Computed values

Crystal; System; Method; Interatomic separation r(Cr-Si) for the 4 Si atoms closest to Cr [Å]; Radial force constant kr between Cr and each of its 4 nearest Si neighbours [eV/Å²]; Interatomic separation r(Cr-Ge) for the 6 Ge atoms closest to Cr [Å]; Radial force constant kr between Cr and each of its 6 nearest Ge neighbours [eV/Å²]
zinc-blende GeSi; Cr_i defect, ordered approximant, q = +1 defect with 5 unpaired e⁻; DFT (PBEsol); 2.50; 4.0; 2.81; 1.3